| crystal | symmetry | system | functional | volume [A^3/atom] |
|---|---|---|---|---|
| Si3Ge2Sn | I-4m2 | +2.4% uniaxial strain along [001] | OFR2 | 23.1 |
| Ti4In3 | P6/mmm | - | optB86b-vdW | 18.9 |